Mo2SeS3, sheet, uniaxial Δa/a0 = +1.6%, with a the shortest lattice vector by PW91 -> harmonic average of the effective mass of holes over crystal directions 0.592 m0
Sc2ZnPb in #123, +3% uniaxial deformation along [100] by LDA -> electronic DOS in a window of about ±0.2 eV centered on the Fermi energy 0.688 states/eV per atom, mean magnitude of the group velocity on the Fermi surface 2.975 10⁵ m/s
AgAlSn in #107 by PBE (remark: doubtful) -> electronic DOS in a window of about ±0.2 eV centered on the Fermi energy 0.445 states/eV per atom, mean magnitude of the group velocity on the Fermi surface 10.17 10⁵ m/s
ScIn2GaO6 in #146 by r2SCANh -> calculated direct band gap 3.777 eV
In6AlGaTe8 in #38 by PBE -> ΔEf -0.31 eV/atom
Na2H2OS in Pm by PET-OMAD-S (machine-learned potential) -> cell volume per atom 14.1 Å³/atom
HfZrO4 in #166 by SevenNet-0+D3(BJ) (machine-learned potential) -> cell volume per atom 11.0 Å³/atom
TiSiO4 in P2/c, at 8 GPa by PBE (remark: doubtful) -> electron effective mass 2.18 m0
InGaScAs3 in I4mm by PBE -> ΔEf -0.42 eV/atom
MoTe2, sheet by PBEsol -> in-plane ⟨Y2D⟩ 87.81 N/m
antifluorite Rb2S in Fm-3m by SevenNet-0 (machine-learned potential) (remark: without LO-TO splitting) -> highest optical phonon frequency at Γ 112 1/cm
CSi5 in P3m1 by r2SCAN -> θD from elastic constants 694.8 K
chalcopyrite ZnSnAs2 in #122 by PET-OMAD-S (machine-learned potential) -> Hill shear modulus 29.08 GPa, modulus of elasticity (Hill average) 74.78 GPa, elastic stiffness c11 82.15 GPa, elastic stiffness c12 45.30 GPa, elastic stiffness c13 45.85 GPa, elastic stiffness c33 85.36 GPa; vs measured: Young's modulus = 97.7 GPa
MnCoSb4 in #10, +1% uniaxial deformation along [100] by PBEsol -> cell volume per atom 20.2 Å³/atom
NaAgBr2 in P3m1 by LDA (VWN) -> electron effective mass 0.26 m0
Sr2IrPdO6 in I4/m by PBE -> cell volume per atom 13.3 Å³/atom